DFT results

a-SiO₂ (4.1 OH/nm²), band of the Si-O stretch of OH bonded to Si (mixed with the motion of the slab's own bonds; one mode per cell) at the reacting site before the step O-H* + O-Hf(OMe)3* → (O)2Hf(OMe)2* + MeOH (earlier: Hf(OMe)4 monomer binds at O-H and loses OMe as MeOH), in-plane cell area of 1.5 nm²
functional: r²SCAN+rVV10
remark: not checked against measurements; one small patch, and a learned potential made the glass
infrared intensity (per cell, field normal to the surface): 60 km/mol